Compound & Space group & System & Theory & Remark & Result \\
\hline
GaAlO$_{3}$ & R3c & neutral antisite gallium on the aluminum sublattice, supercell size: 40 atoms & GGA-PBEsol & - & mean outward shift of the defect site's first shell of neighbours 0.051 Å; largest shift of a host atom 0.062 Å \\
Pd$_{2}$TeS$_{3}$(0 0 1) surface & P2$_{1}$ & 18.6 Å thick film & optB88-vdW & doubtful: the cells may differ in a second way, such as a distortion that only some of them made, so their differences needn't come from the stated change & work function 4.74 eV \\